When rocksalt calcium selenide (No. 225) is calculated with r2SCAN+rVV10, the bulk modulus is 54 GPa. In the lab, CaSe (Fm-3m) shows a bulk modulus of 52 GPa (298 K, isothermal).

We ran r2SCAN+rVV10 on rhombohedral Ca3Mg3Te2O12 (No. 146) and found that its magnetic moment is 0.00 μB/atom.

We ran DFT (r2SCAN) on Mg4In34CrSnN40 (Pm) and found that its energy above competing phases is 28 meV/atom.

When cubic Ba2HfSiO6 (No. 225) is calculated with DFT (r2SCAN), the density is 7.72 g/cm³, the energy above competing phases is 167 meV/atom and the cohesive energy is 6.49 eV/atom.

When the cubic GdGa15As16 (110) surface (No. 217) is calculated with DFT (r2SCAN) (remark: perhaps lowered by a distortion), the surface energy is 1.07 J/m2.

When TlAlO2 (Pna21) is calculated with DFT (r2SCAN), the magnetic moment is 0.00 μB/atom.

We ran DFT (r2SCAN) on cubic V3WC4 (No. 221) (remark: the magnetic order is undecided) and found that its magnetic moment is 0.00 μB/atom.

When Cs4In3AlSi2P8 (P222) is calculated with r2SCAN+rVV10, the shear modulus is 21 GPa and the Young's modulus is 52 GPa.

When Ca4Tc5O20 (I41/a) is calculated with DFT (r2SCAN) (remark: the magnetic order is undecided), the magnetic moment is 0.10 μB/atom.

We ran hybrid DFT (HSE06) on ramsdellite titania (No. 62) and found that its computed band gap is 4.14 eV. Experiment gives TiO2 (TiO2(B)) a band gap of 3.0 eV (n-type).

We ran DFT (PBEsol) on rhombohedral Ti3Nb2B4C4 (No. 166) and found that its volume is 9.5 Å³/atom.

We ran DFT (r2SCAN) on Fe7Co11 (P4/mmm) and found that its largest atomic moment is 3.02 μB, its magnetisation is 2.32 T, its size of the spin polarisation at Fermi level is 42 % and its lead of parallel spins over the best other order is 95 meV per magnetic atom.

We ran DFT (r2SCAN) on monoclinic Li7AgCo8C32O32 (No. 8) and found that its formation energy is -0.81 eV/atom.

When hexagonal Ru3Pt (No. 187) is calculated with DFT (r2SCAN), the bulk modulus is 315 GPa.

We ran hybrid DFT (HSE06) on orthorhombic PmScO3 (No. 62) (remark: 4f levels left out) and found that its computed band gap is 6.20 eV.

We ran DFT (r2SCAN) on cubic LiTi3CN3 (No. 221) and found that its shear modulus is 199 GPa and its Young's modulus is 475 GPa.

When Pa2Ta4Al7 (R-3m) is calculated with DFT (r2SCAN), the density is 9.91 g/cm³, the energy above competing phases is 26 meV/atom, the cohesive energy is 5.67 eV/atom and the states at Fermi level is 0.76 per eV per atom.

When monoclinic CuGa3O5 (No. 11) is calculated with r2SCAN+U+rVV10, the formation energy is -1.90 eV/atom.

When monoclinic TlNb3O8 (No. 11) is calculated with DFT (r2SCAN), the elongation of the equilibrium shape is 1.02, the flatness of the equilibrium shape is 4.58, the share of the equilibrium shape on its main form of face is 69 %, the mean surface energy of the equilibrium shape is 0.31 J/m², the formation energy of a 5 nm particle is -2.605 eV per atom and the sphericity of the equilibrium shape is 0.64.

When monoclinic Li3Ni2TiO6 (No. 5) is calculated with r2SCAN+U, the bulk modulus is 129 GPa.

We ran DFT (r2SCAN) on monoclinic Mg2Cd3ZnO6 (No. 12) and found that its magnetic moment is 0.00 μB/atom.

We ran r2SCANh on Ca16HgTi15O48 (P-1) and found that its volume is 11.2 Å³/atom.

When rhombohedral MgHfO3 (magnesium hafnate) (No. 148) is calculated with DFT (r2SCAN), the formation energy is -3.41 eV/atom.

We ran DFT (r2SCAN) on a neutral vacancy on the oxygen sublattice in monoclinic La2NdCuAl2O9 (No. 13) (O-rich) and found that its formation energy is 1.37 eV.

When the (10-11) surface of Fe5Si3 (P63/mcm) is calculated with DFT (r2SCAN), the work function is 4.54 eV.

We ran HSE06+D3 on trigonal CsRb2NaW2S8 (No. 164) and found that its computed least direct gap is 2.92 eV and its density is 3.88 g/cm³.

We ran DFT (r2SCAN) on Na2MgRuH6 (Fm-3m) and found that its formation energy is -0.31 eV/atom.

We ran r2SCAN+U on orthorhombic Ba2SrLa2Cu2Ti3O15 (No. 28) and found that its largest atomic moment is 0.63 μB, its magnetisation is 0.00 T, its size of the spin polarisation at Fermi level is 0.00 % and its lead of parallel spins over the best other order is -35 meV per magnetic atom.

When Na3SbBr6 (P21/c) is calculated with r2SCAN+rVV10, the density is 3.89 g/cm³, the energy above competing phases is 25 meV/atom and the cohesive energy is 2.82 eV/atom.

When the cubic Cu12Si (310) surface (No. 204) is calculated with DFT (r2SCAN), the surface energy is 1.54 J/m2.

When Mn5Co3B32 (P2/m) is calculated with DFT (r2SCAN), the formation energy is -0.15 eV/atom.

When CdI2-type germanium ditelluride is calculated with r2SCAN+rVV10, the formation energy is 0.08 eV/atom.